Computed values

1. Al3In3SbAs5 (No. 8): HSE06 hybrid DFT hole mass (harmonic mean over directions) 0.203 m_e, highest zone-centre vibration of the computed cell 361.9 cm⁻¹, energy of mixing from In6SbAs5 and Al6SbAs5 in the Cm structure -0.382 meV/atom
2. Na2TlTaSe4 (No. 121): DFT-LDA hole mass (harmonic mean over directions) 0.594 m_e
3. Hf2Ir2BiSb (No. 115): DFT-LDA hole mass (harmonic mean over directions) 0.193 m_e, shear modulus (Hill average) 69.80 GPa, Young's modulus (Hill average) 184.2 GPa, elastic constant C11 265.4 GPa, elastic constant C12 119.7 GPa
4. Cd3MgSeTe3 (No. 160): DFT-LDA hole mass (harmonic mean over directions) 0.151 m_e